Computed values

## quartz (silica) in P3_221, trigonal, Mg incorporated on the Si sublattice next to interstitial H, charge 0, spin 1/2, about C1 symmetry, nucleus: O with 1 Si at 1.62 Å and 1 Mg at 1.87 Å, 2.61 Å from the atom with the most spin
PBEsol on HSE06 geometries results
isotropic hyperfine parameter a for ¹⁷O: -19.2 MHz
¹⁷O axial hyperfine parameter b with A∥ = a + 2b: -60.1 MHz
quadrupolar coupling constant χ of oxygen-17: -5.64 MHz
atomic spin population (Voronoi partitioning): 0.400 electrons

## β-gallium oxide, C incorporated on the O sublattice next to F incorporated on the O sublattice, charge 0, spin 1/2, on the O site with 3 Ga at a mean 1.91 Å and the O site with 3 Ga at a mean 1.87 Å, about C1 symmetry, nucleus: O with 3 Ga at 1.84 to 1.95 Å, 2.81 Å from the atom with the most spin
r2SCAN on HSE06 geometries results
remark: this charge is never the stable one; in a test radical the isotropic part was over 25% off the all-electron value
isotropic hyperfine parameter a for ¹⁷O: -29.0 MHz
¹⁷O axial hyperfine parameter b with A∥ = a + 2b: -6.98 MHz

## sinoite (disilicon dinitride oxide), N vacancy next to a Si vacancy, charge 0, spin 1/2, about C1 symmetry, nucleus: O with 2 Si at 1.66 Å, 3.0 Å from the atom with the most spin
PBEsol on HSE06 geometries results
isotropic hyperfine parameter a for ¹⁷O: -7.20 MHz
¹⁷O axial hyperfine parameter b with A∥ = a + 2b: -2.33 MHz
quadrupolar coupling constant χ of oxygen-17: -5.26 MHz
atomic spin population (Voronoi partitioning): 0.015 electrons

## baddeleyite-type hafnium oxide, F incorporated on the O sublattice next to interstitial H, charge -1, spin 1/2, on the O site with 3 Hf at a mean 2.08 Å, about C1 symmetry, nucleus: O with 4 Hf at 2.12 to 2.28 Å, 2.12 Å from the atom with the most spin
PBEsol on HSE06 geometries results
remark: this charge is never the stable one
isotropic hyperfine parameter a for ¹⁷O: -1.93 MHz
¹⁷O axial hyperfine parameter b with A∥ = a + 2b: -4.84 MHz
quadrupolar coupling constant χ of oxygen-17: 0.53 MHz
atomic spin population (Voronoi partitioning): 0.071 electrons

## alpha-alumina, N incorporated on the O sublattice, charge +2, spin 1/2, about C1 symmetry, nucleus: O with 1 N at 1.44 Å and 3 Al at 1.86 to 2.15 Å, 1.44 Å from the atom with the most spin
DD-PBE0 on HSE06 geometries results
isotropic hyperfine parameter a for ¹⁷O: -7.30 MHz
¹⁷O axial hyperfine parameter b with A∥ = a + 2b: -13.7 MHz
quadrupolar coupling constant χ of oxygen-17: -13.5 MHz
atomic spin population (Voronoi partitioning): 0.057 electrons

## monoclinic IGZO in P2/m, monoclinic, Hf incorporated on the In sublattice next to a Ga vacancy, Ga and Zn ordered in rows, charge -1, spin 1/2, on the In site with 6 O at a mean 2.19 Å, about C1 symmetry, nucleus: O with 2 Ga at 1.90 to 1.91 Å and 1 Zn at 1.99 Å, 2.61 Å from the atom with the most spin
r2SCAN on HSE06 geometries results
remark: in a test radical the isotropic part was over 25% off the all-electron value
isotropic hyperfine parameter a for ¹⁷O: -5.11 MHz
¹⁷O axial hyperfine parameter b with A∥ = a + 2b: -6.83 MHz

## periclase (magnesium oxide), Mg vacancy next to interstitial H, charge 0, spin 1/2, about C4v symmetry, nucleus: O with 5 Mg at 2.14 to 2.23 Å, with the most spin
DD-PBE0 on HSE06 geometries results
remark: HSE06, which gave the structure, may spread the hole too far
isotropic hyperfine parameter a for ¹⁷O: -52.2 MHz
¹⁷O axial hyperfine parameter b with A∥ = a + 2b: -124 MHz
quadrupolar coupling constant χ of oxygen-17: -15.9 MHz
atomic spin population (Voronoi partitioning): 0.843 electrons

## monoclinic ZrO2 in P21/c, interstitial N, charge -2, spin 1/2, about C1 symmetry, nucleus: O with 4 Zr at 2.11 to 2.27 Å, 2.67 Å from the atom with the most spin
HSE06 results
remark: this charge is never the stable one
isotropic hyperfine parameter a for ¹⁷O: -10.5 MHz
¹⁷O axial hyperfine parameter b with A∥ = a + 2b: -2.39 MHz
quadrupolar coupling constant χ of oxygen-17: -0.89 MHz
asymmetry parameter η: 0.46
atomic spin population (Voronoi partitioning): 0.013 electrons
local s-channel spin population (PAW-sphere projection): 0.001 electrons